When SmRu2B2 in Fddd is calculated with DFT-r2SCAN, the RMS Fermi speed is 0.37 ×10⁶ m/s, the Allen–Dynes logarithmically averaged phonon energy is 18 meV, the root-mean-square phonon energy ħω_2 weighted by electron–phonon coupling is 32 meV, the EPC constant λ × second moment of the phonon energy ⟨ω²⟩ is 380 meV², the median phonon energy weighted by α²F(ω)/ω is 15 meV and the maximum phonon energy is 95 meV.

We ran DFT-r2SCAN on La3Te2S in P-3m1 and found that its RMS Fermi speed is 0.49 ×10⁶ m/s, its Allen–Dynes logarithmically averaged phonon energy is 10 meV, its root-mean-square phonon energy ħω_2 weighted by electron–phonon coupling is 13 meV, its EPC constant λ × second moment of the phonon energy ⟨ω²⟩ is 71 meV², its median phonon energy weighted by α²F(ω)/ω is 10 meV and its maximum phonon energy is 30 meV.

We ran DFT-r2SCAN on Y4ZrN5 in I4/m and found that its RMS Fermi speed is 0.78 ×10⁶ m/s, its Allen–Dynes logarithmically averaged phonon energy is 33 meV, its root-mean-square phonon energy ħω_2 weighted by electron–phonon coupling is 42 meV, its EPC constant λ × second moment of the phonon energy ⟨ω²⟩ is 610 meV², its median phonon energy weighted by α²F(ω)/ω is 42 meV and its maximum phonon energy is 71 meV.

When CaZrNi2As2 in P6_3/mmc is calculated with DFT-r2SCAN, the RMS Fermi speed is 0.45 ×10⁶ m/s, the Allen–Dynes logarithmically averaged phonon energy is 13 meV, the root-mean-square phonon energy ħω_2 weighted by electron–phonon coupling is 15 meV, the EPC constant λ × second moment of the phonon energy ⟨ω²⟩ is 91 meV², the median phonon energy weighted by α²F(ω)/ω is 12 meV and the maximum phonon energy is 38 meV.

We ran PBEsol + spin-orbit coupling on BiCu3Se4 in I-42m and found that its RMS Fermi speed is 0.31 ×10⁶ m/s, its Allen–Dynes logarithmically averaged phonon energy is 8.1 meV, its root-mean-square phonon energy ħω_2 weighted by electron–phonon coupling is 13 meV, its EPC constant λ × second moment of the phonon energy ⟨ω²⟩ is 80 meV², its median phonon energy weighted by α²F(ω)/ω is 7.0 meV and its maximum phonon energy is 27 meV.

When niobium tin carbide MAX phase is calculated with PBEsol + spin-orbit coupling, the RMS Fermi speed is 0.65 ×10⁶ m/s, the Allen–Dynes logarithmically averaged phonon energy is 23 meV, the root-mean-square phonon energy ħω_2 weighted by electron–phonon coupling is 35 meV, the EPC constant λ × second moment of the phonon energy ⟨ω²⟩ is 490 meV², the median phonon energy weighted by α²F(ω)/ω is 22 meV and the maximum phonon energy is 81 meV.

We ran DFT-r2SCAN on MgRh6As4 in P-6m2 and found that its RMS Fermi speed is 0.33 ×10⁶ m/s, its Allen–Dynes logarithmically averaged phonon energy is 15 meV, its root-mean-square phonon energy ħω_2 weighted by electron–phonon coupling is 17 meV, its EPC constant λ × second moment of the phonon energy ⟨ω²⟩ is 140 meV², its median phonon energy weighted by α²F(ω)/ω is 15 meV and its maximum phonon energy is 36 meV.

We ran PBEsol + spin-orbit coupling on La3Mg3Pt2Cu in P-62m and found that its RMS Fermi speed is 0.32 ×10⁶ m/s, its Allen–Dynes logarithmically averaged phonon energy is 11 meV, its root-mean-square phonon energy ħω_2 weighted by electron–phonon coupling is 13 meV, its EPC constant λ × second moment of the phonon energy ⟨ω²⟩ is 86 meV², its median phonon energy weighted by α²F(ω)/ω is 10 meV and its maximum phonon energy is 32 meV.

We ran PBEsol + spin-orbit coupling on Nb3Bi in Pm-3n and found that its RMS Fermi speed is 0.32 ×10⁶ m/s, its Allen–Dynes logarithmically averaged phonon energy is 18 meV, its root-mean-square phonon energy ħω_2 weighted by electron–phonon coupling is 20 meV, its EPC constant λ × second moment of the phonon energy ⟨ω²⟩ is 170 meV², its median phonon energy weighted by α²F(ω)/ω is 20 meV and its maximum phonon energy is 29 meV.

When ScIr3B in Pm-3m is calculated with PBEsol + spin-orbit coupling, the RMS Fermi speed is 0.44 ×10⁶ m/s, the Allen–Dynes logarithmically averaged phonon energy is 13 meV, the root-mean-square phonon energy ħω_2 weighted by electron–phonon coupling is 19 meV, the EPC constant λ × second moment of the phonon energy ⟨ω²⟩ is 130 meV², the median phonon energy weighted by α²F(ω)/ω is 12 meV and the maximum phonon energy is 97 meV.

We ran DFT-r2SCAN on YZn5 in P6/mmm and found that its RMS Fermi speed is 0.80 ×10⁶ m/s, its Allen–Dynes logarithmically averaged phonon energy is 12 meV, its root-mean-square phonon energy ħω_2 weighted by electron–phonon coupling is 15 meV, its EPC constant λ × second moment of the phonon energy ⟨ω²⟩ is 85 meV², its median phonon energy weighted by α²F(ω)/ω is 12 meV and its maximum phonon energy is 34 meV.

When TiNb5Ir2 in P-4m2 is calculated with PBEsol + spin-orbit coupling, the RMS Fermi speed is 0.42 ×10⁶ m/s, the Allen–Dynes logarithmically averaged phonon energy is 20 meV, the root-mean-square phonon energy ħω_2 weighted by electron–phonon coupling is 22 meV, the EPC constant λ × second moment of the phonon energy ⟨ω²⟩ is 170 meV², the median phonon energy weighted by α²F(ω)/ω is 20 meV and the maximum phonon energy is 41 meV.

We ran PBEsol + spin-orbit coupling on LaAu3In4 in P4/mmm and found that its RMS Fermi speed is 0.72 ×10⁶ m/s, its Allen–Dynes logarithmically averaged phonon energy is 7.0 meV, its root-mean-square phonon energy ħω_2 weighted by electron–phonon coupling is 9.4 meV, its EPC constant λ × second moment of the phonon energy ⟨ω²⟩ is 43 meV², its median phonon energy weighted by α²F(ω)/ω is 7.2 meV and its maximum phonon energy is 22 meV.

We ran DFT-r2SCAN on Sc4SeS3 in P6_3/mmc and found that its RMS Fermi speed is 0.39 ×10⁶ m/s, its Allen–Dynes logarithmically averaged phonon energy is 21 meV, its root-mean-square phonon energy ħω_2 weighted by electron–phonon coupling is 23 meV, its EPC constant λ × second moment of the phonon energy ⟨ω²⟩ is 200 meV², its median phonon energy weighted by α²F(ω)/ω is 20 meV and its maximum phonon energy is 44 meV.

We ran DFT-r2SCAN on Zr3ZnC in Cmcm and found that its RMS Fermi speed is 0.33 ×10⁶ m/s, its Allen–Dynes logarithmically averaged phonon energy is 16 meV, its root-mean-square phonon energy ħω_2 weighted by electron–phonon coupling is 22 meV, its EPC constant λ × second moment of the phonon energy ⟨ω²⟩ is 240 meV², its median phonon energy weighted by α²F(ω)/ω is 16 meV and its maximum phonon energy is 69 meV.

We ran PBEsol + spin-orbit coupling on Sc3IrZn3Ge2 in P-62m and found that its RMS Fermi speed is 0.34 ×10⁶ m/s, its Allen–Dynes logarithmically averaged phonon energy is 14 meV, its root-mean-square phonon energy ħω_2 weighted by electron–phonon coupling is 18 meV, its EPC constant λ × second moment of the phonon energy ⟨ω²⟩ is 130 meV², its median phonon energy weighted by α²F(ω)/ω is 17 meV and its maximum phonon energy is 32 meV.

We ran DFT-r2SCAN on Ca2Zn6Ge3 in P-62m and found that its RMS Fermi speed is 0.60 ×10⁶ m/s, its Allen–Dynes logarithmically averaged phonon energy is 12 meV, its root-mean-square phonon energy ħω_2 weighted by electron–phonon coupling is 15 meV, its EPC constant λ × second moment of the phonon energy ⟨ω²⟩ is 97 meV², its median phonon energy weighted by α²F(ω)/ω is 10 meV and its maximum phonon energy is 31 meV.

When Pr2Ni2Sn in Immm is calculated with DFT-r2SCAN, the RMS Fermi speed is 0.39 ×10⁶ m/s, the Allen–Dynes logarithmically averaged phonon energy is 9.3 meV, the root-mean-square phonon energy ħω_2 weighted by electron–phonon coupling is 12 meV, the EPC constant λ × second moment of the phonon energy ⟨ω²⟩ is 64 meV², the median phonon energy weighted by α²F(ω)/ω is 9.7 meV and the maximum phonon energy is 22 meV.

We ran DFT-r2SCAN on LaNi4Si in Cmmm and found that its RMS Fermi speed is 0.35 ×10⁶ m/s, its Allen–Dynes logarithmically averaged phonon energy is 18 meV, its root-mean-square phonon energy ħω_2 weighted by electron–phonon coupling is 22 meV, its EPC constant λ × second moment of the phonon energy ⟨ω²⟩ is 170 meV², its median phonon energy weighted by α²F(ω)/ω is 18 meV and its maximum phonon energy is 46 meV.

When hcp hafnium in P6_3/mmc is calculated with PBEsol + spin-orbit coupling, the RMS Fermi speed is 0.43 ×10⁶ m/s, the Allen–Dynes logarithmically averaged phonon energy is 11 meV, the root-mean-square phonon energy ħω_2 weighted by electron–phonon coupling is 12 meV, the EPC constant λ × second moment of the phonon energy ⟨ω²⟩ is 60 meV², the median phonon energy weighted by α²F(ω)/ω is 11 meV and the maximum phonon energy is 20 meV.

We ran DFT-r2SCAN on Sc3Si5 in Fdd2 and found that its RMS Fermi speed is 0.45 ×10⁶ m/s, its Allen–Dynes logarithmically averaged phonon energy is 24 meV, its root-mean-square phonon energy ħω_2 weighted by electron–phonon coupling is 30 meV, its EPC constant λ × second moment of the phonon energy ⟨ω²⟩ is 320 meV², its median phonon energy weighted by α²F(ω)/ω is 25 meV and its maximum phonon energy is 53 meV.

When A15 Mo3Ga is calculated with DFT-r2SCAN, the RMS Fermi speed is 0.49 ×10⁶ m/s, the Allen–Dynes logarithmically averaged phonon energy is 23 meV, the root-mean-square phonon energy ħω_2 weighted by electron–phonon coupling is 25 meV, the EPC constant λ × second moment of the phonon energy ⟨ω²⟩ is 260 meV², the median phonon energy weighted by α²F(ω)/ω is 23 meV and the maximum phonon energy is 37 meV.

We ran DFT-r2SCAN on TiTc in Pm-3m and found that its RMS Fermi speed is 0.66 ×10⁶ m/s, its Allen–Dynes logarithmically averaged phonon energy is 22 meV, its root-mean-square phonon energy ħω_2 weighted by electron–phonon coupling is 24 meV, its EPC constant λ × second moment of the phonon energy ⟨ω²⟩ is 260 meV², its median phonon energy weighted by α²F(ω)/ω is 22 meV and its maximum phonon energy is 39 meV.

We ran DFT-r2SCAN on HoZn3 in Pnma and found that its RMS Fermi speed is 0.50 ×10⁶ m/s, its Allen–Dynes logarithmically averaged phonon energy is 12 meV, its root-mean-square phonon energy ħω_2 weighted by electron–phonon coupling is 14 meV, its EPC constant λ × second moment of the phonon energy ⟨ω²⟩ is 79 meV², its median phonon energy weighted by α²F(ω)/ω is 11 meV and its maximum phonon energy is 27 meV.